formula, case, functional, remark, result
amorphous HfO2 with 6.7 OH per nm², "reaction O-H* + Hf(NMe2)4 → O-Hf(NMe2)3* + HNMe2 (Hf(NMe2)4 = tetrakis(dimethylamido)hafnium) at a full inhibitor layer of butanoic acid (bound by nPrCOOH + OH* → C4H7O2* + H2O; 5.0 per nm²), 1.19 nm² cell, gas at 10 Pa", transition-state theory on HSE06-D3(BJ)//r2SCAN+rVV10, "not checked against measurements; from a constrained structure, not a true saddle; one patch of a glass that a learned potential made; with estimated vibrations", log10 of the rate constant from the adsorbed state in s⁻¹ at 250 °C -49.6
"amorphous WO3 surface bearing 4.1 OH groups per square nanometer, a model of the native oxide on W metal", "reaction [C2H5O]* + MoCl5 → Cl* + [C2H5O]MoCl4 at a full inhibitor layer of ethanol (bound by EtOH + OH* → C2H5O* + H2O; 3.4 per nm²), 1.46 nm² slab cell, gas phase at 10 Pa", transition-state theory on rev-vdW-DF2//r2SCAN+rVV10, not checked against measurements; a higher saddle may lie on the way; an unconfirmed saddle; one patch of a glass that a learned potential made; with estimated vibrations, log10 of the rate constant from the adsorbed state in s⁻¹ at 400 °C -0.7
pristine Cu(100), "reaction MoCl5 → MoCl4* + Cl* at a full inhibitor layer of butanethiol (bound by BuSH → C4H9S* + ½ H2; 5.9 per nm²), 1.01 nm² slab cell, gas phase at 10 Pa", transition-state theory on rev-vdW-DF2//r2SCAN+rVV10, "not checked against measurements; an unconfirmed saddle; each molecule is taken to wait as the bound ion; the adsorbed precursor is ionized, so this holds only at about one per cell; with estimated vibrations", log10 of the rate constant from the adsorbed state in s⁻¹ at 400 °C -4.1
OH-terminated amorphous Al2O3 (7.2 OH nm⁻²), "reaction MoF6 → MoF5* + F* at a full inhibitor layer of ethanol (bound by EtOH + OH* → C2H5O* + H2O; 5.4 per nm²), 1.11 nm² slab cell, gas phase at 10 Pa", transition-state theory on optB88-vdW//r2SCAN+rVV10, not checked against measurements; one patch of a glass that a learned potential made; the slab has a lower form; with estimated vibrations, log10 of the rate constant from the adsorbed state in s⁻¹ at 400 °C 6.7
α-cristobalite SiO2(101) with a surface Si-H density of 4.9 nm⁻², "reaction Si-H* + Hf(NEtMe)4 → Si-Hf(NEtMe)3* + HNEtMe (Hf(NEtMe)4 = tetrakis(ethylmethylamido)hafnium), 1.63 nm² slab cell, gas phase at 10 Pa", transition-state theory on rev-vdW-DF2//r2SCAN+rVV10, this method missed its lab check on sticking probabilities; with estimated vibrations, log10 of the rate constant from the adsorbed state in s⁻¹ at 250 °C -2.6
clean TiN (100) facet, "reaction [C7H8N]* + Ru(tmm)(CO)3 → [C7H8N]Ru(tmm)(CO)2* + CO (Ru(tmm)(CO)3 = tricarbonyl(trimethylenemethane)ruthenium) at a full inhibitor layer of p-toluidine (bound by toluidine → C7H8N* + ½ H2; 5.6 per nm²), less one molecule per cell,, 1.78 nm² slab cell, gas phase at 10 Pa", transition-state theory on rev-vdW-DF2//r2SCAN+rVV10, "not checked against measurements; from a constrained structure, not a true saddle; its electronic state is in doubt; with estimated vibrations", log10 of the rate constant from the adsorbed state in s⁻¹ at 250 °C -77.9
Si(100)-(2×1):H with one H per dimer atom, "reaction Si-H* + SnCl4 → Si-SnCl3* + HCl, 1.18 nm² slab cell, gas phase at 10 Pa", transition-state theory on HSE06-D3(BJ)//r2SCAN+rVV10, "r2SCAN+rVV10 missed its lab check on sticking probabilities; an approximate top, which may be no true saddle", log10 of the rate constant from the adsorbed state in s⁻¹ at 250 °C 1.6
pristine Ru(0001), "reaction [C5H14NSi]* + HfCp(NMe2)3 → NMe2* + [C5H14NSi]Hf(C5H5)(NMe2)2* (HfCp(NMe2)3 = (cyclopentadienyl)tris(dimethylamido)hafnium) at a full inhibitor layer of (dimethylamino)trimethylsilane (bound by SiMe3(NMe2) → SiC5H14N* + ½ H2; 1.9 per nm²), 1.57 nm² slab cell, gas phase at 10 Pa", transition-state theory on r2SCAN+rVV10, "not checked against measurements; from a constrained structure, not a true saddle; with estimated vibrations", log10 of the rate constant from the adsorbed state in s⁻¹ at 250 °C -20.6
"Si0.5Ge0.5(100)-(2×1), with one H on each dimer atom", "reaction Si-H* + HfCp(NMe2)3 → Si-Hf(C5H5)(NMe2)2* + HNMe2 (HfCp(NMe2)3 = (cyclopentadienyl)tris(dimethylamido)hafnium), 1.22 nm² cell, gas at 10 Pa", transition-state theory on HSE06-D3(BJ)//r2SCAN+rVV10, r2SCAN+rVV10 missed its lab check on sticking probabilities; one random arrangement of the alloy; with estimated vibrations, log10 of the rate constant from the adsorbed state in s⁻¹ at 250 °C 7.5
pristine Pt(111), "reaction Hf(NMe2)4 → C8H23HfN4* + H* (by C-H scission; Hf(NMe2)4 = tetrakis(dimethylamido)hafnium) at a full inhibitor layer of butylphosphonic acid (bound by BuPO3H2 → PC4H10O3* + ½ H2; 4.8 per nm²), 1.67 nm² slab cell, gas phase at 10 Pa", transition-state theory on rev-vdW-DF2//r2SCAN+rVV10, "not checked against measurements; from a constrained structure, not a true saddle; its electronic state is in doubt; other bonds change too; with estimated vibrations", log10 of the rate constant from the adsorbed state in s⁻¹ at 250 °C -51.2
amorphous Si3N4 surface with 4.3 NH2 nm⁻² and 4.3 NH nm⁻², "reaction N-[C6H12BO2]* + Ru(EtCp)2 → N-Ru(EtCp)* + [C6H12BO2]EtCp (Ru(EtCp)2 = bis(ethylcyclopentadienyl)ruthenium) at a full inhibitor layer of pinacolborane (bound by HBpin + H* → BC6H12O2* + H2; 1.7 per nm²), less one molecule per cell,, 1.16 nm² slab cell, gas phase at 10 Pa", transition-state theory on HSE06-D3(BJ)//r2SCAN+rVV10, "not checked against measurements; from a constrained structure, not a true saddle; its edge-sharing tetrahedra may be unusually reactive; one patch of a glass that a learned potential made; the slab has a lower form; with estimated vibrations", log10 of the rate constant from the adsorbed state in s⁻¹ at 250 °C -49.0
pristine W(110), "reaction [C4H9S]* + Ta(NtBu)(NMe2)3 → NMe2* + [C4H9S]Ta(NtBu)(NMe2)2 (Ta(NtBu)(NMe2)3 = (tert-butylimido)tris(dimethylamido)tantalum) at a full inhibitor layer of butanethiol (bound by BuSH → C4H9S* + ½ H2; 6.1 per nm²), less one molecule per cell,, 1.48 nm² slab cell, gas phase at 10 Pa", transition-state theory on rev-vdW-DF2//r2SCAN+rVV10, "not checked against measurements; from a constrained structure, not a true saddle; the reference layer relaxed to a lower form; with estimated vibrations", log10 of the rate constant from the adsorbed state in s⁻¹ at 250 °C -50.2
"hydroxylated wurtzite ZnO(0001), with 5.6 bridging OH per nm²", "reaction Hf(NMe2)4 → Hf(NMe2)3* + NMe2* (Hf(NMe2)4 = tetrakis(dimethylamido)hafnium) at a full inhibitor layer of aniline (bound by aniline + OH* → C6H6N* + H2O; 4.9 per nm²), 1.44 nm² cell, gas at 10 Pa", transition-state theory on rev-vdW-DF2//r2SCAN+rVV10, "not checked against measurements; from a constrained structure, not a true saddle; the polar slab has an unscreened field; with estimated vibrations", log10 of the rate constant from the adsorbed state in s⁻¹ at 250 °C -71.3
Ge(100)-(2×1):H with one H per dimer atom, "reaction Si2H6 → SiH2(SiH3)* + H*, 1.28 nm² slab cell, gas phase at 10 Pa", transition-state theory on rev-vdW-DF2//r2SCAN+rVV10, this method missed its lab check on sticking probabilities; with estimated vibrations, log10 of the rate constant from the adsorbed state in s⁻¹ at 250 °C -2.9
wurtzite-type CoO(0001) surface with a bridging OH coverage of 5.7 nm⁻² (model of the native oxide of Co), "reaction Ru(tmm)(CO)3 → C7H5O3Ru* + H* (by C-H scission, and then H2O leaves to the gas; Ru(tmm)(CO)3 = tricarbonyl(trimethylenemethane)ruthenium) at a full inhibitor layer of butylphosphonic acid (bound by BuPO3H2 → PC4H10O3* + H*; 2.8 per nm²), 1.40 nm² slab cell, gas phase at 10 Pa", transition-state theory on rev-vdW-DF2//r2SCAN+rVV10, "not checked against measurements; from a constrained structure, not a true saddle; the highest top is that of the by-product's leaving; this method nearly closes the oxide's gap; with estimated vibrations", log10 of the rate constant from the adsorbed state in s⁻¹ at 250 °C -14.6
pristine Mo(110), "reaction MoCl5 → MoCl4* + Cl* at a full inhibitor layer of butyltrihydroxysilane (bound by Si(nBu)(OH)3 → SiC4H11O3* + ½ H2; 5.2 per nm²), 1.54 nm² slab cell, gas phase at 10 Pa", transition-state theory on optB88-vdW//r2SCAN+rVV10, "not checked against measurements; each molecule is taken to wait as the bound ion; from a constrained structure, not a true saddle; includes a rearrangement of the surface; the adsorbed precursor is ionized, so this holds only at about one per cell; the inhibitors move aside, over an unknown barrier; the reference layer relaxed to a lower form; the top may be a constrained point on the way into the layer; with estimated vibrations", log10 of the rate constant from the adsorbed state in s⁻¹ at 400 °C -13.7